Simulation summary

With scalar-relativistic CCSD(T), we obtain for an isolated pair of neutral Ne and Kr atoms (lowest electronic state found, relative to the separate atoms) (remark: the same calculation in r2SCAN missed its lab check on noble gases' repulsion below 80 eV) an interaction energy (0.45 Å apart) of 1010.0 eV, an interaction energy (0.5 Å apart) of 756.4 eV, an interaction energy (0.6 Å apart) of 446.3 eV, an interaction energy (0.7 Å apart) of 264.8 eV, an interaction energy (0.8 Å apart) of 159.0 eV and an interaction energy (0.9 Å apart) of 99.06 eV. Calculations on the Ne + Co system (two neutral atoms in free space) (lowest potential curve found, separated-atom asymptote set to zero) with scalar-relativistic MP2 (remark: not checked against measurements; less sure, as one determinant describes the pair poorly) yield an interaction energy (1.6 Å apart) of 2.854 eV and an interaction energy (1.8 Å apart) of 1.301 eV.